{"formula": "reaction Hf(HN(CH3)2)(N(CH3)2)2(NH2)(Cp)* → Hf(N(CH3)2)2(NH2)(Cp)* + HN(CH3)2* on Hf/N-terminated HfN(100)", "xc": "RPBE//rev-vdW-DF2", "remark": "this method puts whole depositions too far uphill", "reaction energy at infinite separation of the adsorbed species [eV]": -0.98}
{"formula": "Ge(001)-(2×1) with all other surface sites capped by H", "case": "reaction SnCl4(g) → SnCl3* + Cl* (dissociative adsorption; SnCl3 goes to the Sn atom and Cl to the Ge atom) at neighbouring atoms of two dimers in one row (bare Ge and bare Sn), 2.56 nm² cell", "xc": "rev-vdW-DF2//r2SCAN+rVV10", "remark": "not checked against measurements", "reaction energy relative to the separated reactants [eV]": -2.21}
{"formula": "pristine AlN(10-10)", "case": "etch step *Al + *NH2 + HCl(g) → *Al-Cl + NH3(g) (HCl turning NH2 into NH3; once the site has reacted with 2 HCl), 0.93 nm² cell", "xc": "rev-vdW-DF2//r2SCAN+rVV10", "remark": "not checked against measurements", "relative energy of the separated products (separated reactants = 0) [eV]": 0.33}
{"formula": "Si0.5Ge0.5(100)-(2×1) with one Cl per dimer atom", "case": "etch step (*Ge)(*Si)(*SiCl)GeCl + Cl(g) → (*Ge)(*SiCl)GeCl2 + *Si• (Cl• breaking the Ge-Si back bond, from the Ge side), at a site where one Ge atom starts bonded to Cl at 2.16, Si at 2.41, Si at 2.47, Ge at 2.44 Å, 1.22 nm² cell", "xc": "HSE06-D3(BJ)//r2SCAN+rVV10", "remark": "not checked against measurements; its electronic state is in doubt; one random arrangement of the alloy; other bonds change too; without the halogen atom's spin-orbit coupling", "reaction energy from the separated reactants to the product [eV]": -1.21}
{"formula": "amorphous SiO2 surface with an OH density of 4.1 nm⁻²", "case": "etch step (*O)3Si(OH) + HF(g) + NH3(g) → (*O)2SiF(OH) + *OH + NH3(g) (HF breaking the Si-O back bond, with NH3 as the proton's relay), at a site where one Si atom starts bonded to O at 1.59, O at 1.61, O at 1.64, O at 1.65 Å, 1.45 nm² cell", "xc": "r2SCAN+rVV10", "remark": "not checked against measurements; one patch of a glass that a learned potential made; one site of one small amorphous model; the surface is metastable, as it has a lower form", "ΔEr from isolated reactants to desorbed products [eV]": -1.33, "energy of reaction at the most favorable site found, from isolated reactants to desorbed products [eV]": -1.44, "energy of the adsorbed products relative to the separated reactants, before desorption [eV]": -2.22, "desorption energy of the product molecule [eV]": 0.88}
{"formula": "a-MgSiO3", "case": "reaction Mg-O + NH3 → Mg-NH2 + H-O of one molecule with one Mg-O bond, at one 1.96 Å bond picked as typical, with the attacked Mg bonded to 4 O, and the leaving O to 1 Si and 3 Mg at angles of 90°, 95° and 156° to the bond", "xc": "r2SCAN on r2SCAN+rVV10 geometries", "remark": "the same calculation in r2SCAN+rVV10 missed its lab check on reaction energies; a learned potential made the glass; other bonds change too; the search is unsure in glasses with a metal; the attacked bond doesn't fully break", "E(product) − E(empty glass) − E(free molecule) [eV]": 1.63}
{"formula": "reaction O2* → 2 O* on Al/Cu-terminated θ-CuAl2(101)", "xc": "optB88-vdW//rev-vdW-DF2", "remark": "not checked against measurements", "reaction energy at infinite separation of the adsorbed species [eV]": -5.31}
{"formula": "reaction Al(CH3)(Cp)* → Al(Cp)* + CH3* on Al/Ru-terminated RuAl(110)", "xc": "rev-vdW-DF2", "remark": "this method puts whole depositions too far uphill; an adsorbate's ring lies on the surface, and has nearly left its metal", "reaction energy at infinite separation of the adsorbed species [eV]": 0.32}
{"formula": "reaction Co(EtCp)* → Co* + (EtCp)* on Co/Si-terminated CoSi2(110)", "xc": "optB88-vdW//rev-vdW-DF2", "remark": "this method puts whole depositions too far uphill", "reaction energy at infinite separation of the adsorbed species [eV]": -0.13}
{"formula": "otherwise clean AlAs(110)", "case": "reaction C2H5* + H* → C2H6(g) (recombinative desorption) at two top atoms that face each other across a trough (Al-C2H5 and As-H), 1.36 nm² cell", "xc": "HSE06-D3(BJ)//r2SCAN+rVV10", "remark": "not checked against measurements", "reaction energy with products at infinite separation [eV]": -0.36, "ΔEr to the adsorbed product state, prior to desorption [eV]": -0.72, "desorption energy E_des (gaseous product) [eV]": 0.36}
{"formula": "CNH2* → NH2* + C* on Pt(111)", "xc": "r2SCAN+rVV10//rev-vdW-DF2", "remark": "not checked against measurements", "reaction energy at infinite separation of the adsorbed species [eV]": 0.56}
{"formula": "reaction HMe-amd* → Me-amd* + H* on Co(0001)", "case": "HMe-amd: N,N'-dimethylacetamidine, Me-amd: N,N'-dimethylacetamidinate", "xc": "rev-vdW-DF2", "remark": "not checked against measurements", "reaction energy at infinite separation of the adsorbed species [eV]": -0.41}